r²SCAN, for the best-conducting or the mean polarisation run on hexagonal SrMg3Cd2 intermetallic (space group P6/mmm) finished: lowest plasmon energy ħω_p (highest-conductivity or averaged polarization) = 8.99 eV
r²SCAN+D4 run on LiZrTe2 (space group P-3m1) finished: volume = 24.8 Å³ per atom